Compound; Space group; Theory; Calculated minimum direct band gap [eV]
KCN; Pmmn; HSE06; 7.14